CePt2Zn3 in P6/mmm, -3% biaxial strain in the (0001) plane | TASK | net magnetic moment μ: 0.1 μ_B/atom
TiZnSn in P63/mmc | DFT-PBEsol | lowest Γ-point phonon frequency excluding acoustic modes (imaginary reported as negative): 57.46 cm⁻¹
Tl2PBi in I-42d, +4.5% shear deformation between [001] and [110] | DFT-PBEsol | electronic DOS in a window of about ±0.2 eV centered on the Fermi energy: 0.143 states/eV per atom | strain energy E_s: 4.110 meV/atom | τ: 0.851 GPa
Ga2IrTi6 in P-62m | DFT-PBEsol | formation energy from the elements: -0.5 eV per atom